First-principles data

Within r2SCAN, a Pd$_{\mathrm{i}}$ center in orthorhombic lead zirconate (remark: this charge state isn't settled) is found to have a shortest Pd–O bond length, q = +4 of 2.03 Å, a shortest Pd–O bond length, q = +2 of 2.03 Å, a shortest Pd–O bond length, q = 0 of 2.10 Å, a shortest Pd–O bond length, q = -2 of 2.33 Å and a shortest Pd–O bond length, q = -4 of 2.32 Å. An Al$_{\mathrm{Ga}}$ center in GaAs (gallium arsenide) (neutral, defect concentration 1 × 10²⁰ cm⁻³) was studied in HSE06 (partly with r2SCAN force constants) + T-matrix and Boltzmann transport (remark: the same calculation in r2SCAN missed its lab check), where its average phonon-defect scattering rate at 0.5 THz equals 0.0040 ns⁻¹, its average phonon-defect scattering rate at 1 THz equals 0.072 ns⁻¹, its average phonon-defect scattering rate at 1.5 THz equals 0.47 ns⁻¹, its average phonon-defect scattering rate at 2 THz equals 3.1 ns⁻¹, its average phonon-defect scattering rate at 3 THz equals 27 ns⁻¹ and its average phonon-defect scattering rate at 4 THz equals 5.6 ns⁻¹. dissociative electron attachment to gas-phase WSCl$_2$ yielding WSCl⁻ + Cl was studied in CCSD(T)//ωB97X-D3(BJ) (remark: not checked against measurements; a ground state's spin is unsure), where its thermodynamic threshold (T = 0 K) equals 2.35 eV. Within r2SCAN + harmonic transition-state theory, a Si dangling bond (back-bonded to two Ge and one O) near the HfO$_2$/SiO$_2$/Si$_{0.75}$Ge$_{0.25}$(001) interface with Si$_{0.75}$Ge$_{0.25}$ strained to Si (0.4 Å into the Si0.75Ge0.25 from interface 4, the lower (001) face of Si0.75Ge0.25 against SiO2, total charge 0, reaction: Si-H + HF → Si-F + H2) (remark: one path at one site in one model; only H's modes are counted; no tunnelling; not checked against measurements) is found to have a H/D KIE for the forward step at 125 °C of 3.1 and a H/D KIE for the forward step at 400 °C of 2.1.